Computed values

r2SCAN gives BaPdBi in P2<sub>1</sub>3 a density of 7.76 g/cc, an energy relative to competing phases of 62 meV atom⁻¹, a cohesive energy E<sub>c</sub> of 3.60 eV/atom and a total DOS at the Fermi energy of 0.22 per eV per atom. r2SCAN+rVV10 predicts that MnSbTe<sub>2</sub>I in P3m1 has a density of 5.83 g/cc, an energy relative to competing phases of 12 meV atom⁻¹ and a cohesive energy E<sub>c</sub> of 2.95 eV/atom. r2SCAN predicts that NaPd6TlB2 in P6/mmm has a density of 9.90 g/cc, an energy relative to competing phases of -10 meV atom⁻¹, a cohesive energy E<sub>c</sub> of 4.34 eV/atom and a total DOS at the Fermi energy of 0.20 per eV per atom. r2SCAN+rVV10 gives TlNbOF4 in Ama2 a density of 5.90 g/cc, an energy relative to competing phases of -8 meV atom⁻¹ and a cohesive energy E<sub>c</sub> of 5.19 eV/atom. r2SCAN predicts that LaZnBO4 in I-4 has a density of 5.58 g/cc and a cohesive energy E<sub>c</sub> of 5.94 eV/atom. PBE gives Tl2HgI4 in I-4 a density of 4.73 g/cc, an energy relative to competing phases of 49 meV atom⁻¹ and a cohesive energy E<sub>c</sub> of 1.82 eV/atom. PBEsol predicts that Ba3Ca2Au2Te2 in R-3m has a density of 5.71 g/cc and a total DOS at the Fermi energy of 0.30 per eV per atom. r2SCAN+rVV10 predicts that Mg<sub>2</sub>MnAs<sub>2</sub> in P-3m1 has a density of 4.10 g/cc, an energy relative to competing phases of 105 meV atom⁻¹ and a cohesive energy E<sub>c</sub> of 3.20 eV/atom.